Computed values

We ran PET-OMat-S (machine-learned potential) on the neutral gallium vacancy (site 3 of 4) in As4 Ga4 In1 Sb1 [Cm, monoclinic] (30-atom cell, from the pure elements) and found that its defect formation energy is 2.79 eV.